First-principles data

cubic SiC (3C, F-43m) with 6.25% of the silicon atoms replaced by aluminum (3.0×10²¹ cm⁻³), neutral dopants arranged periodically, fixed undoped r2SCAN cell, without spin-orbit interaction
functional: LAK on r2SCAN geometries
remark: not checked against measurements
calculated energy gap of the pure host crystal: 2.134 eV

SnO₂:Se (P42/mnm, 2.08% of the O sublattice, [Se] = 1.1×10²¹ cm⁻³), periodic array of neutral dopants, at the undoped r2SCAN lattice, site symmetry m, no spin-orbit coupling
functional: HSE06 on r2SCAN geometries
remark: not checked against measurements
calculated energy gap of the pure host crystal: 2.828 eV

Te-doped 3C-SiC (F-43m, 7.6×10²⁰ cm⁻³, 1.56% of C sites substituted), neutral dopants arranged periodically, fixed undoped r2SCAN cell, without spin-orbit interaction
functional: TASK on r2SCAN geometries
remark: not checked against measurements
calculated energy gap of the pure host crystal: 1.990 eV

C-doped InAs (F-43m, 6.6×10²⁰ cm⁻³, 3.7% of In sites substituted), periodic dopant array, charge state q = 0, cell fixed to the undoped r2SCAN+rVV10 lattice, no SOC
functional: HSE06 on r2SCAN geometries
remark: not checked against measurements
calculated energy gap of the pure host crystal: 0.399 eV